4H-SiC, Sc–C complex (Sc$_\text{Si}$–C$_\text{Si}$), 4H polytype, charge 0, Cs symmetry, local vibrational mode: the 3rd highest of 4, mostly of atoms other than the defect's C, in a phonon gap / r²SCAN / squared amplitude of the mode's normalized mass-weighted eigenvector on one C atom 1.55 Å from the defect's C: 0.25 / squared amplitude of the mode's normalized mass-weighted eigenvector on one C atom 1.56 Å from the defect's C: 0.24 / kinetic energy distribution (KED) fraction for one carbon atom in the vicinity of the defect: 0.18
quartz (SiO$_{2}$) in P3$_{2}$21, C–C complex (C$_\text{Si}$–C$_\text{Si}$), charge +1, C1 symmetry, local vibrational mode: the 2nd highest of 5 / r²SCAN / modal KE fraction on the defect C with the larger d$_{min}$(C–O): 0.67 / squared amplitude of the normalised mass-weighted eigenvector on one O atom at a distance of 1.27 Å from the defect C: 0.21 / squared amplitude of the normalised mass-weighted eigenvector on one O atom at a distance of 1.28 Å from the defect C: 0.07 / polar angle of the atomic motion, measured from c, for the defect C with the larger minimum C–O separation: 56 °
β-Si3N4 in P63/m, B on Si's site next to Hf on Si's site, charge -1, C1 but nearly Cs symmetry, local vibrational mode: the 3rd highest of 3, in a phonon gap / r²SCAN (remark: may lie within the host's longitudinal optical band) / mode kinetic energy fraction on N at 1.58 Å from the defect B atom (higher value of 2 such neighbors): 0.03 / mode kinetic energy fraction on N at 1.58 Å from the defect B atom (lower value of 2 such neighbors): 0.03
diamond cubic Si, N–C complex (N$_\text{i}$–C$_\text{i}$), charge 0, Cs symmetry, local vibrational mode: the 3rd highest of 6, shared by the defect's N and C / r²SCAN / mode kinetic energy fraction on the defect C: 0.36 / mode kinetic energy fraction on the defect N: 0.33 / squared amplitude of the normalized mass-weighted eigenvector on a Si atom 1.77 Å from the defect N: 0.15 / squared amplitude of the normalized mass-weighted eigenvector on a Si atom 1.74 Å from the defect N: 0.14 / tilt of the defect C atom's oscillation direction away from ⟨100⟩: 22 °
monoclinic HfO2 in P21/c, Si on Hf's site, charge -1, C1 symmetry, local vibrational mode: the 2nd highest of 2, mainly a stretch of O-Si / r²SCAN (remark: may lie within the host's longitudinal optical band) / squared amplitude of the normalised mass-weighted eigenvector on one O atom at a distance of 1.67 Å from the defect Si: 0.62 / mode kinetic energy fraction on the defect Si: 0.20
α-Al2O3 in R-3c, interstitial H next to interstitial O, charge +1, C1 symmetry, local vibrational mode: the 3rd highest of 4, a bend or wag of H across its bond to O / r²SCAN / mode kinetic energy fraction on the defect H: 0.91 / squared amplitude of the normalised mass-weighted eigenvector on one O atom at a distance of 1.05 Å from the defect H: 0.05 / angle between the c axis and the displacement of the defect H atom: 68 °